Formula, Symmetry, Case, Method, Result, experimental value
As, "Cmce, no. 64", "freestanding sheet, 4 layers", DFT (PBEsol), computed energy band gap 0.00 eV, "bulk As (orthorhombic, Cmce): band gap = 0.3 eV (approximate, electrical gap, conductivity vs temperature)"
GeSb2S4, R3m, "neutral Sb vacancy (site 2 of 2), 28-atom cell", r²SCAN+rVV10, mean outward NN displacement Δr around the defect 0.113 Å; largest displacement magnitude among host-lattice atoms 0.544 Å, -
Al2AsPO8, "I-4, no. 82", -, MACE-MPA-0+D3(BJ) (machine-learned potential), G_VRH 19.61 GPa; isotropic Young's modulus in the Voigt–Reuss–Hill (VRH) scheme 43.99 GPa; elastic tensor component C11 37.60 GPa; elastic tensor component C12 -0.33 GPa; elastic tensor component C13 14.39 GPa; elastic tensor component C33 52.49 GPa, -
SnGe, Pmm2, -, DFT (PBE), a-axis lattice constant 4.384 Å; length of lattice vector b 4.391 Å; length of lattice vector c 12.44 Å; calculated density 5.307 g/cm³; average nearest-neighbour interatomic distance 2.659 Å; closest contact distance among atoms other than hydrogen 2.580 Å, -